Simulation summary

With DFT-PBEsol, we obtain for GeN8Si2Zr3 [Pm, monoclinic] (remark: doubtful) a directional harmonic mean hole mass ⟨1/mh*⟩⁻¹ of 1.833 mₑ.